Simulation summary

crystal & symmetry & case & measured & method & result \\
\hline
Sn$_2$Hf$_5$S$_{12}$ & C2/m & - & - & r²SCAN+rVV10 & D$_{calc}$ 5.63 g/cc; energy relative to the most stable decomposition products 23 meV per atom \\
lithium orthogermanate & Cmcm & - & - & HSE & theoretical energy gap 6.23 eV \\
Tl2TeS2 & Cmc21 & - & - & HSEsol & average volume per atom 28.0 A^3/atom \\
Fe$_2$CdAg$_2$S$_5$ & Cc & - & - & r²SCAN & maximum local magnetic moment 3.47 μ_B; magnetisation μ$_{0M}$ 0.00 T; min(E$_{non}$-FM) − E$_{FM}$ -357 meV per magnetic atom \\
Co9S8 & Fm-3m & - & density = 5.321 g/cm³ (pycnometry), cohesive energy = 4.23 eV per atom & GGA-PBE & D$_{calc}$ 5.57 g/cc; energy relative to the most stable decomposition products -85 meV per atom; cohesive energy per atom 4.58 eV/atom; electronic density of states at the Fermi level N(E$_F$) 0.312 per eV per atom \\
Pt$_4$Ca$_3$Ge$_4$ & I$\bar{4}$3m & no spin & - & r²SCAN & D$_{calc}$ 8.60 g/cc; cohesive energy per atom 4.88 eV/atom; electronic density of states at the Fermi level N(E$_F$) 0.46 per eV per atom \\
WCoB & Pnma & - & - & GGA-PBE & magnetic moment 0.00 μ_B/atom \\
Nb$_9$O$_{18}$I$_{10}$ & P$\bar{1}$ & - & - & HSE & theoretical energy gap 1.73 eV \\
RhNi$_2$CaB$_2$ & P6/mmm & - & - & r²SCAN & average volume per atom 11.6 A^3/atom \\
V$_2$GdB$_6$ & P6/mmm & - & - & r²SCAN & maximum local magnetic moment 7.00 μ_B; magnetisation μ$_{0M}$ 0.98 T; magnitude of the spin polarization at the Fermi level 1 %; min(E$_{non}$-FM) − E$_{FM}$ 0.0 meV per magnetic atom \\
Sr$_2$SeI$_2$ & P$\bar{3}$m1 & - & - & r²SCAN+rVV10 & magnetic moment 0.00 μ_B/atom \\
Cr$_2$SrO$_3$ & Cmmm & - & - & r²SCAN+rVV10 & B$_0$ 110 GPa \\
Na$_5$RbAs$_2$ & P$\bar{3}$m1 & - & - & HSE & theoretical energy gap 0.72 eV \\
SrIn2AsP & P-3m1 & - & - & HSE & theoretical direct gap E$_g$^dir 0.64 eV \\
PdBr$_2$Cl & Immm & - & - & r²SCAN+rVV10 & D$_{calc}$ 5.22 g/cc; energy relative to the most stable decomposition products 20 meV per atom; cohesive energy per atom 2.61 eV/atom; electronic density of states at the Fermi level N(E$_F$) 0.32 per eV per atom \\
GaFe$_9$Zn$_2$O$_{16}$ & Pm & - & - & r²SCAN+U & average volume per atom 10.8 A^3/atom \\
NiPtC$_4$N$_4$ & Cmmm & - & - & r²SCAN & magnetic moment 0.00 μ_B/atom \\
Fe3V5O12 & P1 & - & - & r²SCAN+U & theoretical energy gap 0.63 eV \\
H5O2Cl & P2/m & - & - & optB86b-vdW & formation energy per atom -0.95 eV/atom \\
Sn$_4$SrCs$_2$ & P2$_1$/m & - & - & r²SCAN & magnetic moment 0.00 μ_B/atom \\
VMnLiO$_5$ & P$\bar{1}$ & - & - & GGA-PBEsol & magnetic moment 0.00 μ_B/atom \\
hafnium zirconate & Pc & - & - & r²SCAN & D$_{calc}$ 8.20 g/cc; energy relative to the most stable decomposition products 19 meV per atom; cohesive energy per atom 7.66 eV/atom \\
LaRbF$_4$ & I4$_1$/amd & - & - & r²SCAN & theoretical hydrostatic band-gap deformation potential (∂E$_g$/∂ ln V) -5.16 eV; bandgap shift per unit pressure 84.4 meV per GPa; theoretical direct-gap volume deformation potential a$_V$ -5.18 eV \\
Ni3TeO6-type WFeMn$_2$O$_6$ & - & - & - & r²SCAN & formation energy per atom -1.99 eV/atom \\